DFT-PBEsol run on trigonal SrNb2S6 (space group P-31m) finished: calculated band gap = 0.89 eV
PBEsol+D3 run on InGa4Al2Sb7 (space group R3m) finished: calculated band gap = 0.00 eV
r2SCAN+SOC run on orthorhombic TiNb6C2N5 (space group Imm2) finished: calculated band gap = 0.00 eV
PBEsol+U run on cubic Pb2TiSnO6 (space group Fm-3m) finished: calculated band gap = 2.50 eV